Simulation summary

orthorhombic Mg2Cd2S3Te [Cmmm, no. 65], neutral missing sulfur atom (V_S) (next to 4 Cd and 2 Mg), 32-atom host supercell, chemical potentials taken from the elemental phases
functional: HSE06
remark: doubtful: it includes the strain energy of another functional's geometry
formation energy E_f: 2.66 eV

trigonal HgZn2STe2 [P3m1, no. 156], neutral missing mercury atom (V_Hg), 24-atom host supercell, chemical potentials taken from the elemental phases
functional: PBEsol
remark: doubtful
formation energy E_f: 0.53 eV

CuSnSbSe3 [P21/m], neutral Sb vacancy, 24-atom cell, from the pure elements
functional: LDA
formation energy E_f: 0.90 eV

ScBiSb2Se6, neutral Sb vacancy (6-fold site) in a sheet, 20-atom cell, from the pure elements
functional: r²SCAN+rVV10
remark: doubtful: it includes the strain energy of another functional's geometry
formation energy E_f: 2.57 eV

scheelite-type YVO4 [I41/a], neutral V-on-Y antisite, 24-atom cell, from the pure elements
functional: PBEsol
formation energy E_f: 5.94 eV

HfTaC2 [R-3m], neutral Ta vacancy, 28-atom cell, from the pure elements
functional: LDA
remark: doubtful: it includes the strain energy of another functional's geometry
formation energy E_f: 7.02 eV

TaMoS4 [P1], neutral S vacancy (site 4 of 4), 36-atom cell, from the pure elements
functional: rVV10
formation energy E_f: 2.87 eV

La5IrGa2 [Pbam], neutral La vacancy (next to 2 Ir), 32-atom cell, from the pure elements
functional: PBEsol
formation energy E_f: 1.91 eV

rhombohedral Zn3S2Te [R3m, no. 160], neutral oxygen in an interstitial position (O_i), 24-atom host supercell, chemical potentials taken from the elemental phases
functional: HSE06
remark: doubtful: it includes the strain energy of another functional's geometry
formation energy E_f: -0.11 eV

MgCuAs [P3m1], neutral As vacancy (next to 6 Cu and 1 Mg), 54-atom cell, from the pure elements
functional: LDA
remark: doubtful: it includes the strain energy of another functional's geometry
formation energy E_f: 2.29 eV

GaAl4B3N8 [Cm], neutral N vacancy (site 3 of 8), 32-atom cell, from the pure elements
functional: PET-OMat-S (machine-learned potential)
formation energy E_f: 3.50 eV

tetragonal VAu [P4/nmm, no. 129], neutral carbon in an interstitial position (C_i), 32-atom host supercell, chemical potentials taken from the elemental phases
functional: r²SCAN+D3(BJ)
remark: doubtful: it includes the strain energy of another functional's geometry
formation energy E_f: 2.94 eV